Computed values

At the r²SCAN+rVV10 level, the reaction O-H* + O-La(C5H5)2* → (O)2La(C5H5)* + CpH (later ligand exchange; following O-H* + LaCp3 → O-La(C5H5)2* + CpH; the grafted La is bonded to one O and two OH of the surface) on hydroxylated hexagonal-phase La₂O₃ (0001) (OH coverage = 10.0 nm⁻²) (slab model with a 1.20 nm² lateral cell) shows a transition-state Bader charge of the reacting O atom of -1.33 e, a transition-state Bader charge of the reacting H atom of 0.29 e and a transition-state Bader charge of the reacting La atom of 2.05 e.
According to r²SCAN+rVV10, the etch step HCl(g) → Cl (on 1 Zr) + H (on 1 O), with the surface's Zr-F, Zr-F and Zr-F formed, and F-Zr, Zr-F and Zr-F parted (HCl splitting its H-Cl bond, starting over Zr and O) on ZrO₂(-111) (monoclinic), fluorinated, 18.0 F per nm² (simulation box with 1.33 nm² in-plane area) (remark: the saddle covers only a later part of the step; the surface is metastable, as it has a lower form; charges from the smooth valence density) has a transition-state Bader charge q of the reacting oxygen atom of -1.31 e, a transition-state Bader charge q of the reacting zirconium atom of 2.77 e, a transition-state Bader charge q of the reacting chlorine atom of -0.53 e and a transition-state Bader charge q of the reacting hydrogen atom of 0.55 e.